Compound; Space group; Case; Functional; Remark; Result
3-atom Sb cluster on single-layer hexagonal BN; -; lowest form found, unreacted with the surface; r²SCAN+rVV10; this method missed its lab check; "binding energy per atom relative to isolated adatoms (positive = bound) 1.72 eV; detachment energy of one atom to an isolated adatom 2.36 eV; Eb/n relative to isolated gas-phase atoms (positive = bound) 1.89 eV"
a-InGaZnO (In:Ga:Zn = 4:2:3); -; Ga atom (bonded to 4 O at 1.83 to 1.89 Å), defect-free, quenched sample 2; r²SCAN with semicore states; "such values missed their lab check; a learned potential made the glass"; ⁷¹Ga quadrupolar coupling constant C_Q -16.9 MHz
4H-SiC; P6_3mc, no. 186; interstitial Ir (Ir_i), net spin 1 μB at charge +2 and 0 μB at charge +1, in a metastable form at charge +2; HISS; "one charge is never the lowest (negative U); such values missed their lab check"; "energy released on relaxing charge state +2 from the equilibrium geometry of charge state +1 to its own 0.46 eV; Huang–Rhys factor on the q = +2 potential energy surface, starting from the q = +1 structure 12; energy of the effective phonon mode at charge +2, 1D configuration coordinate for the +2/+1 transition 32 meV; energy released on relaxing charge state +1 from the equilibrium geometry of charge state +2 to its own 0.52 eV; Huang–Rhys factor on the q = +1 potential energy surface, starting from the q = +2 structure 12; energy of the effective phonon mode at charge +1, 1D configuration coordinate for the +2/+1 transition 38 meV"
cyclo[C(CH2CH3)CH2CH2CH2CH2CH]* → cyclo[C(CH2CH3)CH2CH2CH2CHCH]* + H* on Ru(0001); -; -; RPBE//rev-vdW-DF2; -; transition-state level on the energy profile, with the gas-phase reactant as zero 0.66 eV
pristine (100) surface of TiN; -; "reaction [C5H4N]* + Mo(NtBu)2(NMe2)2 → NMe2* + [C5H4N]Mo(NtBu)2(NMe2)* (Mo(NtBu)2(NMe2)2 = bis(tert-butylimido)bis(dimethylamido)molybdenum) at a full inhibitor layer of pyridine (bound by pyridine → C5H4N* + ½ H2; 4.5 per nm²), less one molecule per cell,, 1.78 nm² cell, gas at 10 Pa"; transition-state theory on optB88-vdW//r²SCAN+rVV10; "not checked against measurements; from a constrained structure, not a true saddle; with estimated vibrations"; common logarithm of the forward reaction rate coefficient (per second, from the adsorbed state) at 250 °C -30.5
PhEt adsorbed on Mo(110) precovered with 8.0 O per nm²; -; 1.12 nm² cell, PhEt: ethylbenzene; rev-vdW-DF2; the layer rearranges into a higher form than its reference, and a lower one may exist; "net QTAIM charge on the adsorbate -0.60 e; change in work function due to adsorption -0.75 eV; highest harmonic wavenumber of the adsorbate 3079 cm^-1"
amorphous Si3N4 with 4.3 NH2 and 4.3 NH per nm²; -; "reaction N-H* + HfCp(NMe2)3 → N-Hf(C5H5)(NMe2)2* + HNMe2 (HfCp(NMe2)3 = (cyclopentadienyl)tris(dimethylamido)hafnium) at a full inhibitor layer of CF3COOH (bound by CF3COOH + NH2* → C2O2F3* + NH3; 3.4 per nm²), 1.16 nm² cell, gas at 10 Pa"; transition-state theory on optB88-vdW//r²SCAN+rVV10; "not checked against measurements; from a constrained structure, not a true saddle; its edge-sharing tetrahedra may be unusually reactive; one patch of a glass that a learned potential made; the slab has a lower form; with estimated vibrations"; "Ea(from adsorbed state, 250 °C) in the Arrhenius rate law 2.58 eV; common logarithm of the forward reaction rate coefficient (per second, from the adsorbed state) at 250 °C -13.9; base-10 logarithm of the reactive sticking coefficient, 250 °C -23.9"
dried amorphous SiO2, with strained, exposed Si and 1.4 free OH per nm²; -; "surface Si atom (bonded to 4 O, and to O of the adsorbate; 1.5 Å below the adsorbate-free surface's top heavy atom) beside intact adsorbed MeSO3H, coverage 0.69 per nm²"; PBEsol ΔSCF on r²SCAN+rVV10 geometries; "its lab check passed, but had no case like this; one small patch, and a learned potential made the glass; the surface is metastable, as it has a lower form; at best metastable, as a reacted form is lower"; "Si 2p3/2 XPS peak position on a binding-energy scale zeroed at the adsorbate-free surface's vacuum level and calibrated with one measured line 109.23 eV; Si 2p3/2 binding energy shift relative to the substrate peak 0.66 eV"
a free-standing (001) film of 8 cation layers cut from polar orthorhombic (Pca21) HfO2; -; polar axis c, 1×2 cell, with 1 × (O²⁻ added on the positive face and O²⁻ taken off on the negative face) per 52 Å² cell; r²SCAN+rVV10; not checked against measurements; vertical distance from cation layer 7 to cation layer 8, counted from the surface with positive bound charge 2.480 angstrom
an isolated pair of neutral Si and Ge atoms; -; lowest electronic state found; scalar-relativistic r²SCAN; -; "energy spacing of the two most stable electronic configurations identified at an interatomic distance of 1.8 Å 0.16 eV; energy spacing of the two most stable electronic configurations identified at an interatomic distance of 2 Å 0.45 eV"
rock-salt MgO with 1 Be for Mg in 16 formula units; -; (111) film at +1% biaxial strain, space group Cm, pseudocubic axes a ≤ b ≤ c, single domain at 0 K and fixed strain; r²SCAN+rVV10 with PBEsol's Born charges and ε∞; "this method missed its lab check; r2SCAN+rVV10 misses the rise in permittivity seen in real (Be,Mg)O films"; "avg. static dielectric constant κ 10.1; static εr perpendicular to the film surface 9.95; εs along a 10.0; static εr along b 10.1; static permittivity εc 10.1"
hydrogen-passivated silicon (110) surface outside the reaction site; -; reaction Si2H6(g) → SiH3* + SiH3* (dissociative adsorption) at two top atoms that surface each other across a trough (bare Si and bare Si), 1.25 nm² cell; HSE06-D3(BJ)//r²SCAN+rVV10; "r2SCAN+rVV10 missed its lab check on barriers; a barrierless path may exist"; "Ea (relative to the adsorbed state) 0.46 eV; relative energy of the transition state (zero = separated reactants) 0.02 eV; activation energy for the back reaction 2.65 eV; overall kinetic barrier (largest cumulative energy climb between any state and a later one) 0.46 eV"
polar orthorhombic (Pca21) ZrO2 with Al on 6.25% of the cation sites and compensating vacancies on 1.56% of the O sites; -; (001) film at -2% biaxial strain, one quasi-random Zr30Al2O63 cell, uniform polarization reversal with oxygen crossing the cation planes, through Pbcm; DFT (PBEsol); not checked against measurements; "polarisation switching barrier 117.0 meV per formula unit; energy difference between the reversed and initial states at fixed dopant positions 19.0 meV per formula unit; switched charge density along c divided by two (Ps) 66.3 μC/cm²"
a-InGaZnO (In:Ga:Zn = 1:3:6); -; "Zn atom (bonded to 4 O; 3.30 Å from the defect) at an O vacancy (charge 0; the missing O was bonded to 1 Ga and 3 Zn; nearest metals Zn at 1.4 Å, Zn at 1.6 Å, Zn at 2.0 Å, Ga at 2.5 Å and Zn at 2.9 Å)"; HSE06 on r²SCAN geometries; "such values missed their lab check; a learned potential made the glass"; ⁶⁷Zn quadrupolar coupling constant C_Q 18.4 MHz
AsH3 adsorbed on bare CoSi2(111), ending in a Si-Co-Si trilayer; -; coverage 0.91 per nm², intact; RPBE; -; closest bonding distance of adsorbate As to surface Co 2.34 angstrom
aqueous conversion of [NiF4(H2O)2]²⁻ (distorted octahedral, triplet) to [NiF4(H2O)]²⁻ (square pyramidal, triplet); -; balanced by liquid water; ωB97M-V/SMD//B3LYP-D4 with no outer waters; "not checked against measurements; a species may have a lower form"; standard free energy change ΔG° at 25 °C 2.8 kJ/mol
the gas-phase reaction InMe2(NC4H8) → InMe2 + NC4H8; -; NC4H8: pyrrolidino; a collision-limit estimate on ωB97M(2)//PBE0-D3(BJ); not checked against measurements; "upper limit of log10 k∞ (k∞ in s⁻¹) at 200 °C -10.1; upper limit of log10 k∞ (k∞ in s⁻¹) at 300 °C -4.9; upper limit of log10 k∞ (k∞ in s⁻¹) at 400 °C -1.2"
excess Mo atom in non-crystalline GeSe2; -; mean over cells' lowest sites; PBEsol on r²SCAN geometries; "not checked against measurements; a learned potential made the glass; the guest binds to a flaw of the glass in some cells; inside a band"; "(3+/2+) level relative to the valence band maximum -0.55 eV; (2+/1+) level relative to the valence band maximum -0.11 eV"
tetragonal ZrPd2; I4/mmm, no. 139; -; RPBE + Boltzmann transport with electron-phonon scattering; "the same calculation in r2SCAN missed its lab check; the lattice has imaginary phonons at 295 K in one or more functionals"; "electrical resistivity due to phonon scattering at 295 K, current along a 14.6 μΩ-cm; phonon-limited electrical resistivity along c at 295 K 26.0 μΩ-cm; electron-phonon resistivity ρe-ph at 295 K (inverse of the orientationally averaged conductivity) 17.1 μΩ-cm; EMFP at 295 K (ρλ product / phonon-limited resistivity) 7.59 nm"
the reaction TaCl5* + Si* → TaCl4* + SiCl* on Si-terminated TaSi2(10-12); -; -; harmonic transition-state theory on RPBE//rev-vdW-DF2; the barrier may be far too high, as the path may not begin at the reactant's lowest pose; "log10 of the site-normalized forward rate constant in s⁻¹ at unit coverages, 200 °C 2.7; log10 of the site-normalized forward rate constant in s⁻¹ at unit coverages, 300 °C 4.6; log10 of the site-normalized forward rate constant in s⁻¹ at unit coverages, 400 °C 5.9; base-10 logarithm of the per-site reverse rate constant in s⁻¹ at 300 °C and unit coverages -0.3"
the gas-phase dissociative electron attachment e⁻ + Te(OH)2 → Te(OH) + OH⁻; -; -; ωB97M-V//ωB97X-D3(BJ); not checked against measurements; thermochemical reaction threshold ΔE(0 K) 1.11 eV
third transition state (TS3) on the pathway in which HF2⁻ attacks B(OH)2-NHSiH3 (a cluster representing SiBN) in water and cleaves its B–N bond; -; "3 further explicit waters, etchant at 1 mol/L, associative path; at this point: B-N breaks"; ωB97M-V/SMD//B3LYP-D4; -; "B-N Wiberg bond order (bond to the leaving group) 0.22; intrinsic atomic orbital partial charge on the central boron atom 0.97 e; partial charge on the leaving nitrogen from intrinsic atomic orbital analysis -0.96 e"
complex of a Ga vacancy and added H near the a-Al2O3/a-InGa3Zn2O8 heterointerface; -; 2.2 Å into the amorphous InGa3Zn2O8 from interface 1; TASK; "one site in one model; the glass itself may hold the carrier; the defect moves or rebonds away from this site; includes a wider rearrangement of the stack; the same calculation in HSE06 missed its lab check"; 0/-2 CTL referenced to the VBM of amorphous InGa3Zn2O8 0.39 eV
isolated Pt adatom on I4/mmm-phase Pt2Si(110) with Si surface termination; -; ideal cut, lowest-energy termination; PBEsol + transition-state theory with r²SCAN vibrations; the same calculation in r2SCAN missed its lab check on pure metals' adatoms; "decimal logarithm of the defect diffusivity in cm²/s for surface migration across [-110] at 300 °C -5.8; log10 of the surface diffusion coefficient for mass transport times layer thickness, δD_s in cm³/s, at 100 °C across [-110] for the stoichiometric crystal -25.2; log10 of the surface diffusion coefficient for mass transport times layer thickness, δD_s in cm³/s, at 300 °C across [-110] for the stoichiometric crystal -19.9; log10 of the surface diffusion coefficient for mass transport times layer thickness, δD_s in cm³/s, at 400 °C across [-110] for the stoichiometric crystal -18.4"
a-In-Ga-Zn-O (In:Ga:Zn = 2:2:1) containing an H_i defect; -; mean over samples; DD-PBE0; "a learned potential made the glass; not checked against measurements; some of its traps are shallow in r2SCAN, and may ionise in a larger cell"; (+1/-1) charge transition level below the conduction band minimum, between the most stable site of each charge state -0.15 eV
excess Ag atom in non-crystalline SiO2; -; Fermi level at mid-gap; r2SCAN meta-GGA; "not checked against measurements; a learned potential made the glass"; most stable charge state 1 e
rhombohedral ZnInGaO4; R3m, no. 160; La-on-In substitution (La_In), ordered model, neutral, 1e20 defects/cm³; r²SCAN + T-matrix and Boltzmann transport; "this method missed its lab check; the real, disordered material conducts heat much less well"; "in-plane (⊥ c) lattice thermal conductivity at 300 K 24.1 W m-1 K-1; lattice contribution to the thermal conductivity in the c direction at 300 K 17.9 W m-1 K-1"
Al(CH3CH(CH2)CH3)2Cl* dissociation to Al(CH3CH(CH2)CH3)Cl* + CH3CH(CH2)CH3* on the Al/Co termination of CoAl(110); -; -; rev-vdW-DF2; "this method missed its lab check; no saddle, as the path falls straight to the products"; "ΔE_max of the proposed path vs. adsorbed reactant 0.04 eV; top of the proposed energy profile, with the gas-phase reactant as the zero of energy -2.04 eV"
hcp Ru(11-20) with a thin melt-quenched SiC overlayer; -; layer of 45 atoms per nm², mean of 2 samples, 80 Å² surface cell; r2SCAN meta-GGA; "not checked against measurements; a learned potential made the layer"; "share of surface-reflected electrons that conserve k∥ 0.50; interband reflection probability of electrons 0.58"
amorphous In-Zn mixed oxide with a molar In-to-Zn ratio of 1:1; -; mean spectrum of 8 random O atoms, defect-free, quenched sample 2, 1 eV broadening, energy scale calibrated to ZnO's measured peak; r²SCAN with half a core hole; "not checked against measurements; a learned potential made the glass"; "X-ray absorption cross-section σ at O K-edge peak 1 of 2 0.93 Mb; O K-edge XAS intensity at the top of peak 2 of 2 (as a cross section) 0.95 Mb"
amorphous Ga-Zn oxide (Ga:Zn = 1:5); -; "Ga atom (neighbours O at 1.82, 1.85 and 1.86 Å; nearest metal Ga at 2.90 Å; 2.0 Å from the defect) with the most spin in its sphere at an O vacancy (charge +1; the missing O was bonded to 2 Ga and 1 Zn; nearest metals Ga at 1.8 Å, Ga at 2.0 Å, Zn at 2.6 Å, Zn at 3.0 Å and Zn at 3.4 Å)"; HSE06 on r²SCAN geometries; "not checked against measurements; a learned potential made the glass; this method's Ga and In couplings were 30 to 70% too small in two measured radicals; the isotropic part lacks core polarization; this form is never the stable one in HSE06"; "isotropic hyperfine coupling a_iso of gallium-69 803 MHz; gallium-69 principal hyperfine value of least magnitude 749 MHz; intermediate-magnitude principal value of the ⁶⁹Ga hyperfine tensor 750 MHz; largest-magnitude principal value of the ⁶⁹Ga hyperfine tensor 910 MHz"
vacancy of Mo beside an adatom of H in free-standing monolayer 2H-MoTe2; -; -; r²SCAN+rVV10; -; stable defect charge q (EF = midgap) 0.00 e